Calculated properties

According to DFT (LDA), Rh3PtGa2 in P2/m (remark: doubtful: it includes the strain energy of another functional's geometry) has an E_form of -0.5 eV/atom. At the DFT (LDA) level, Fe2CoNi3 in P2/m shows a volume of 10 Å^3/atom. According to HSE06+D3, HfZr3Br8 in R3m (on the lattice of HfZr3Cl8) (remark: without LO-TO splitting) has a highest optical phonon frequency at Γ of 296 cm^-1. According to hybrid DFT (HSE06), FrNa2AsS4 in I-42m (+2.25% biaxial strain in the (100) plane) has a computed E_gap of 3.3 eV. According to PET-OMat-S (machine-learned potential), CaCuAl in P-62m has a volume of 20 Å^3/atom. At the hybrid DFT (HSE06) level, CaMgLaGa in F-43m shows a mean density of states in a window of roughly ±0.2 eV centred on EF of 0.416 states/eV per atom and a mean Fermi velocity ⟨vF⟩ of 4.442 10⁵ m/s. At the DFT (r2SCAN) level, Ga4AlPAs4 in R3m, #160 (remark: without LO-TO splitting) shows a highest optical phonon frequency at Γ of 437 cm^-1. At the DFT (r2SCAN) level, Li3NbTe4 in P-43m shows a volume of 37 Å^3/atom.